Simulation summary

With r2SCAN+U+rVV10 shifted to the HSE06 gap, we obtain for Na2MnSnCl6 (sodium manganese tin chloride) in R3 a direct absorption onset at α = 1 μm⁻¹ of 4.33 eV, a calculated E_onset − Eg of 0.11 eV, a direct absorption onset at α = 10 μm⁻¹ of 4.40 eV, an α_dir(589 nm) of 0.00 per μm and a limiting efficiency of a 0.5-micrometre-thick solar cell based on the direct absorption spectrum of 0.0 %.
With r2SCAN shifted to the HSE06 gap, we obtain for KFeInH6 in P312 a direct absorption onset at α = 1 μm⁻¹ of 3.23 eV, a calculated E_onset − Eg of 0.01 eV, a direct absorption onset at α = 10 μm⁻¹ of 4.81 eV, an α_dir(589 nm) of 0.00 per μm and a limiting efficiency of a 0.5-micrometre-thick solar cell based on the direct absorption spectrum of 2.6 %.
Calculations on (VO)2F4·3H2O in C2/c with r2SCAN+U+rVV10 shifted to the HSE06 gap yield a direct absorption onset at α = 1 μm⁻¹ of 4.56 eV, a calculated E_onset − Eg of 0.01 eV, a direct absorption onset at α = 10 μm⁻¹ of 6.77 eV, an α_dir(589 nm) of 0.00 per μm and a limiting efficiency of a 0.5-micrometre-thick solar cell based on the direct absorption spectrum of 0.0 %.
Calculations on CuGaF6 (copper gallium fluoride) in C2/m with r2SCAN+rVV10 shifted to the HSE06 gap yield a direct absorption onset at α = 1 μm⁻¹ of 4.00 eV, a calculated E_onset − Eg of 0.10 eV, a direct absorption onset at α = 10 μm⁻¹ of 4.06 eV, an α_dir(589 nm) of 0.00 per μm and a limiting efficiency of a 0.5-micrometre-thick solar cell based on the direct absorption spectrum of 0.0 %.
Calculations on NaY(NH2)4 in Cc with r2SCAN shifted to the HSE06 gap yield a direct absorption onset at α = 1 μm⁻¹ of 4.54 eV, a calculated E_onset − Eg of 0.13 eV, a direct absorption onset at α = 10 μm⁻¹ of 5.81 eV, an α_dir(589 nm) of 0.00 per μm and a limiting efficiency of a 0.5-micrometre-thick solar cell based on the direct absorption spectrum of 0.0 %.
With r2SCAN shifted to the HSE06 gap, we obtain for Li2CaSnS4 (lithium calcium tin sulfide) in I-42m a direct absorption onset at α = 1 μm⁻¹ of 4.05 eV, a calculated E_onset − Eg of 0.54 eV, a direct absorption onset at α = 10 μm⁻¹ of 4.19 eV, an α_dir(589 nm) of 0.00 per μm and a limiting efficiency of a 0.5-micrometre-thick solar cell based on the direct absorption spectrum of 0.0 %.
Calculations on Rb2W2O7 (rubidium tungsten oxide) in P2_1/c with r2SCAN shifted to the HSE06 gap yield a direct absorption onset at α = 1 μm⁻¹ of 4.56 eV, a calculated E_onset − Eg of 0.63 eV, a direct absorption onset at α = 10 μm⁻¹ of 4.87 eV, an α_dir(589 nm) of 0.00 per μm and a limiting efficiency of a 0.5-micrometre-thick solar cell based on the direct absorption spectrum of 0.0 %.
With r2SCAN shifted to the HSE06 gap, we obtain for BaSrSnO4 (barium strontium tin oxide) in Cmcm a direct absorption onset at α = 1 μm⁻¹ of 4.76 eV, a calculated E_onset − Eg of 0.34 eV, a direct absorption onset at α = 10 μm⁻¹ of 5.42 eV, an α_dir(589 nm) of 0.00 per μm and a limiting efficiency of a 0.5-micrometre-thick solar cell based on the direct absorption spectrum of 0.0 %.
Calculations on FeSeO4 in Pmn2_1 with r2SCAN+U shifted to the HSE06 gap yield a direct absorption onset at α = 1 μm⁻¹ of 3.68 eV, a calculated E_onset − Eg of 0.91 eV, a direct absorption onset at α = 10 μm⁻¹ of 5.40 eV, an α_dir(589 nm) of 0.00 per μm and a limiting efficiency of a 0.5-micrometre-thick solar cell based on the direct absorption spectrum of 2.1 %.
Calculations on PtH2Br4 in P-1 with r2SCAN+rVV10 shifted to the HSE06 gap yield a direct absorption onset at α = 1 μm⁻¹ of 3.22 eV, a calculated E_onset − Eg of 0.46 eV, a direct absorption onset at α = 10 μm⁻¹ of 4.53 eV, an α_dir(589 nm) of 0.00 per μm and a limiting efficiency of a 0.5-micrometre-thick solar cell based on the direct absorption spectrum of 2.9 %.
With r2SCAN+rVV10 shifted to the HSE06 gap, we obtain for K3SnIrCl8 (potassium tin iridium chloride) in Pmn2_1 a direct absorption onset at α = 1 μm⁻¹ of 3.30 eV, a calculated E_onset − Eg of 0.23 eV, a direct absorption onset at α = 10 μm⁻¹ of 4.52 eV, an α_dir(589 nm) of 0.00 per μm and a limiting efficiency of a 0.5-micrometre-thick solar cell based on the direct absorption spectrum of 1.6 %.
With r2SCAN+rVV10 shifted to the HSE06 gap, we obtain for C8H6F3NO in P-1 a direct absorption onset at α = 1 μm⁻¹ of 4.50 eV, a calculated E_onset − Eg of 0.04 eV, a direct absorption onset at α = 10 μm⁻¹ of 4.56 eV, an α_dir(589 nm) of 0.00 per μm and a limiting efficiency of a 0.5-micrometre-thick solar cell based on the direct absorption spectrum of 0.0 %.
With r2SCAN+rVV10 shifted to the HSE06 gap, we obtain for C18H9BO3 in C2/c a direct absorption onset at α = 1 μm⁻¹ of 3.50 eV, a calculated E_onset − Eg of 0.05 eV, a direct absorption onset at α = 10 μm⁻¹ of 3.56 eV, an α_dir(589 nm) of 0.00 per μm and a limiting efficiency of a 0.5-micrometre-thick solar cell based on the direct absorption spectrum of 1.2 %.
Calculations on Na2LiI3 (sodium lithium iodide) in Immm with r2SCAN shifted to the HSE06 gap + spin-orbit coupling yield a direct absorption onset at α = 1 μm⁻¹ of 4.59 eV, a calculated E_onset − Eg of 0.05 eV, a direct absorption onset at α = 10 μm⁻¹ of 5.60 eV, an α_dir(589 nm) of 0.00 per μm and a limiting efficiency of a 0.5-micrometre-thick solar cell based on the direct absorption spectrum of 0.0 %.
Calculations on Cs2PbI4 (cesium lead iodide) in C2/m with r2SCAN+rVV10 shifted to the HSE06 gap yield a direct absorption onset at α = 1 μm⁻¹ of 3.34 eV, a calculated E_onset − Eg of 0.19 eV, a direct absorption onset at α = 10 μm⁻¹ of 4.01 eV, an α_dir(589 nm) of 0.00 per μm and a limiting efficiency of a 0.5-micrometre-thick solar cell based on the direct absorption spectrum of 1.8 %.
Calculations on Ba2NbWN5 (barium niobium tungsten nitride) in Cmc2_1 with r2SCAN shifted to the HSE06 gap yield a direct absorption onset at α = 1 μm⁻¹ of 3.05 eV, a calculated E_onset − Eg of 0.24 eV, a direct absorption onset at α = 10 μm⁻¹ of 3.50 eV, an α_dir(589 nm) of 0.00 per μm and a limiting efficiency of a 0.5-micrometre-thick solar cell based on the direct absorption spectrum of 3.7 %.